| formula | case | functional | remark | stable charge with the Fermi level at the VBM of amorphous ZrO2 [e] | stable charge with the Fermi level at the CBM of amorphous ZrO2 [e] |
|---|---|---|---|---|---|
| interstitial H near the interface of amorphous ZrO2 on amorphous Al2O3 | 1.6 Å into the amorphous ZrO2 from interface 2, bonded to 1 O at charge +1, bonded to 2 Zr at charge -1 | TASK | one site in one model; shallow levels aren't counted; its depth differs with its charge | 1 | -1 |
| V_O–H complex near the a-ZrO2/a-SiO2 interface | 1.2 Å into the a-ZrO2 from interface 1 | TASK | one site in one model; shallow levels aren't counted; the passivant doesn't stay bonded at the defect; includes a wider rearrangement of the stack; its depth differs with its charge | 3 | 1 |